Computed values

| compound | space group | method | remark | result |
|---|---|---|---|---|
| C6H10CdCl4N2 | P21/c | HSE | - | theoretical smallest valence-to-conduction band separation at the same k-point 4.92 eV; bandgap calculated with spin–orbit coupling (SOC) 4.92 eV |
| orthorhombic Tb₃SbO₇ | Cmcm | HSE | 4f levels left out | theoretical smallest valence-to-conduction band separation at the same k-point 4.99 eV; bandgap calculated with spin–orbit coupling (SOC) 4.67 eV; theoretical minimum vertical band gap in the presence of SOC 4.99 eV |